DFT results

HSE06 (partly with r2SCAN force constants) + T-matrix and Boltzmann transport run on 3C-silicon carbide (space group F-43m, cubic), vacancy on the C sublattice, q = +2, defect density 1×10²⁰ cm⁻³, RTA at 300 K, without phonon-carrier scattering (remark: the same calculation in r2SCAN missed its lab check on dopants that give free carriers; the defect's scattering is probably a little low; may not be converged in the phonon mesh; from a small supercell, whose images affect the defect strongly; a lower structure may have been missed; this charge state may not be the stable one) finished: phonon frequency (below which 50% of the heat is carried) = 2.1 THz, phonon mean free path (below which 50% of the heat is carried) = 2700 nm
PBEsol (partly with r2SCAN force constants) + T-matrix and Boltzmann transport run on cubic diamond (carbon), point defect Mg_{C}, RTA at 300 K, q = +1, S = 3/2, n_def = 1×10²⁰ cm⁻³, without phonon–carrier scattering (remark: the same calculation in r2SCAN missed its lab check on dopants that give free carriers; leaves out scattering by the defect's spin or reorientation; from a small supercell, whose images affect the defect strongly) finished: phonon frequency (below which 50% of the heat is carried) = 9.0 THz, phonon mean free path (below which 50% of the heat is carried) = 310 nm